Simulation summary

| crystal | space group | case | functional | remark | result |
|---|---|---|---|---|---|
| Al2Fe2Y2C | C2/m, No. 12 | - | r²SCAN + SOC | - | MAE density 0.65 MJ/m³; MCA energy 0.25 meV per magnetic atom |
| Hf2PtAl2 | P4/mbm | - | r²SCAN | - | asymmetry parameter of the electric field gradient at Hf 0.12; platinum electric field gradient (Vzz) -5.36 ×10²¹ V/m²; asymmetry parameter of the electric field gradient at Pt 0.00 |
| Mo3WTe2Se6 | P3m1, No. 156 | electrons | HSE06 + SOC | - | maximum PF/τ at 300 K with a Seebeck coefficient of at least 100 μV/K in magnitude 7.2 ×10¹⁰ W/(m K² s); maximum PF/τ at 600 K with a Seebeck coefficient of at least 100 μV/K in magnitude 28 ×10¹⁰ W/(m K² s) |
| KLuP2O7 | P21/c | at 300 K | r²SCAN | - | four-phonon scattering as a percentage of all scattering of heat-carrying phonons 17; coherences' conductivity κC as a percentage of total lattice thermal conductivity 43 |
| Rh2Ni6Mn | C2/m, No. 12 | - | r²SCAN + SOC | - | MAE density 0.40 MJ/m³; MCA energy 0.038 meV per magnetic atom; magnetocrystalline anisotropy field μ₀H_A 0.95 T; magnetic hardness parameter 0.67; BH_max limit 224 kJ/m³ |
| lithium uranate | Pnma, No. 62 | - | r²SCAN + SOC | - | intrinsic electrical conductivity divided by the relaxation time at 900 K 8.2e-05 ×10¹⁸ per Ω m s |
| TiN contact to InGaP2(001) | - | - | r²SCAN with HSE06 band edges | this method failed a lab check: a barrier's change between two contacts on one III–V crystal; this method failed a lab check: a barrier's change between two nitrides or other such compounds on Si or Ge | p-type SBH 0.68 eV |
| In2AuNi | Imm2, No. 44 | - | r²SCAN | - | Au quadrupolar coupling constant CQ (absolute value) 168 MHz; position of the highest-frequency peak in the gold NQR spectrum 95.0 MHz |
| Au4BaAs3 | P4/mmm, No. 123 | 197Au Mössbauer spectrum | r²SCAN | - | nuclear quadrupole splitting of Au -0.68 mm/s; gold electric field gradient (Vzz) -6.07 ×10²¹ V/m²; asymmetry parameter of the electric field gradient at Au 0.58 |
| CuTe2Se2 | C2/c, No. 15 | - | r²SCAN+rVV10 | - | daylight transmission at 10 nm thickness 25 % |
| Ba3(BO3)P | P63/mmc | O on P's site, in the growth that favours it most | r²SCAN with HSE06 band edges | - | formation energy at the VBM for charge state +1 0.36 eV |
| AuCeSb2 | P4/nmm, No. 129 | 197Au Mössbauer spectrum | r²SCAN+rVV10 | - | nuclear quadrupole splitting of Au -0.44 mm/s; gold electric field gradient (Vzz) -4.17 ×10²¹ V/m²; asymmetry parameter of the electric field gradient at Au 0.15 |
| Cs2NpPu2Se6 | C2/m | - | r²SCAN+rVV10 shifted to the HSE06 gap | - | calculated onset–gap separation (E_onset − E_gap) 0.12 eV; direct-transition absorption onset at α = 10 × 10⁴ cm⁻¹ 2.12 eV; direct absorption coefficient at 589 nm 7.3 per μm; limiting efficiency of a 0.5-micrometre-thick solar cell based on the direct absorption spectrum 22.9 % |
| IrFeBaO6 | P312, No. 149 | - | r²SCAN+U | - | iridium electric field gradient (Vzz) -26.6 ×10²¹ V/m²; asymmetry parameter of the electric field gradient at Ir 0.26; Ir quadrupolar coupling constant CQ (absolute value) 525 MHz; position of the highest-frequency peak in the iridium NQR spectrum 266 MHz |
| Np3UTl3S8 | R-3m, No. 166 | - | r²SCAN+rVV10 | - | average Bader volume of Tl 31.4 Å3; average Bader volume of U 19.9 Å3; average Bader volume of Np 21.0 Å3; average Bader volume of S 30.1 Å3 |
| Zr6IrPd | I4/mmm | - | r²SCAN | - | interstitial electron count per f.u. 0.24 |
| HgMgS (Hg content 50%)/GaPSb (Sb content 37.5%) heterojunction (substrate: GaAs(110)) | - | - | HSE06 + SOC | this method failed a lab check: barrier for electrons | conduction band step from Hg0.5Mg0.5S to GaP0.625Sb0.375 0.936 eV |
| Sr2NO6H3 | P-62m, No. 189 | native Sr interstitial | r²SCAN with HSE06 band edges | further charges may be stable | charge-state transition level (+/0) referenced to the VBM 2.99 eV; donor ionization energy (+/0) 1.75 eV |
| Ga2Mn2YC | P4/mmm, No. 123 | - | r²SCAN + SOC | - | MAE density 0.092 MJ/m³; MCA energy 0.026 meV per magnetic atom |
| Bi2Te3/ZrS2 bilayer | - | - | HSE06 with a spin-orbit shift | - | calculated energy gap of ZrS2 1.981 eV; calculated energy gap of Bi2Te3 0.439 eV |
| Cr4InCuS8 | F-43m, No. 216 | - | r²SCAN + SOC | - | MAE density -0.021 MJ/m³; MCA energy -0.0082 meV per magnetic atom |
| Au2RuLa6 | P21/c, No. 14 | 197Au Mössbauer spectrum | r²SCAN | - | nuclear quadrupole splitting of Au 1.52 mm/s; gold electric field gradient (Vzz) 12.5 ×10²¹ V/m²; asymmetry parameter of the electric field gradient at Au 0.99 |
| Hf2BaO5 | C2/m, No. 12 | Mn replacing Hf, 4i site, fractional coordinates 0.46, 0, 0.29, growth regime where this defect forms most readily | r²SCAN with HSE06 band edges | further charges may be stable | formation energy at the VBM for charge state +3 -0.36 eV; formation energy at the VBM for charge state +2 -0.40 eV; formation energy at the VBM for charge state +1 0.17 eV; formation energy at the VBM for charge state 0 1.19 eV; formation energy at the VBM for charge state -1 3.31 eV; formation energy at the VBM for charge state -2 6.68 eV |
| Au4SrGe2 | C2/m, No. 12 | - | r²SCAN | - | gold electric field gradient (Vzz) -22.1 ×10²¹ V/m²; asymmetry parameter of the electric field gradient at Au 0.20 |
| Ir5CrMg2B2 | P4/mbm, No. 127 | - | r²SCAN | - | asymmetry parameter of the electric field gradient at B 0.28; position of the highest-frequency peak in the boron NQR spectrum 0.125 MHz |
| Tl2InPu3O12 | C2 | - | r²SCAN | - | magnetic moment 0.17 μB per atom |
| ScHfPt | Pnma | - | r²SCAN | - | platinum electric field gradient (Vzz) 26.4 ×10²¹ V/m²; asymmetry parameter of the electric field gradient at Pt 0.20 |
| RbZnH2Se2O6Br | P2/c, No. 13 | holes | HSE06 + SOC | - | maximum PF/τ at 900 K 13 ×10¹⁰ W/(m K² s) |
| Cd2ZnO3 | Imm2 | - | r²SCAN | - | u_rms(O) along a at 298 K 0.111 Å; O rms displacement from equilibrium along b, ⟨u_b²⟩^(1/2), at 298 K 0.105 Å; √⟨u_c²⟩ of O at 298 K 0.114 Å |
| Pm-3m CsPbCl3(110) on Fd-3m La2Hf2O7(110) | - | - | r²SCAN+rVV10 with HSE06 band edges | this method missed its lab check | conduction band step from La2Hf2O7 to CsPbCl3 -2.37 eV |
| pyrite-type iron diselenide | - | Se vacancy, optimal growth conditions for forming the defect | r²SCAN with HSE06 band edges | - | formation energy at the VBM for charge state +2 0.56 eV |
| PtCaSi2 | Cmcm, No. 63 | - | r²SCAN | - | platinum electric field gradient (Vzz) -11.2 ×10²¹ V/m²; asymmetry parameter of the electric field gradient at Pt 0.17 |